| compound | system | functional | remark | Arrhenius activation energy of the defect diffusivity (q = +1, 100–400 °C) [eV] | log10 D_0 (cm²/s), q = +1, 100–400 °C |
|---|---|---|---|---|---|
| interstitial H in amorphous InGaZnO4 | 168-atom sample no. 5 | HISS + transition-state theory with r2SCAN prefactors | a learned potential made the glass; the activation energy is too high, to judge by measurements; the highest saddle's energy is only estimated | 1.20 | -2.0 |